Computed values

We ran DFT (PBEsol) on trigonal CaBiPO6 [No. 149] and found that its formation energy is -1.91 eV/atom. We ran RPA@r2SCAN on cubic ZnLi7 [No. 225] (remark: doubtful: it includes the strain energy of another functional's geometry) and found that its formation energy is -0.02 eV/atom.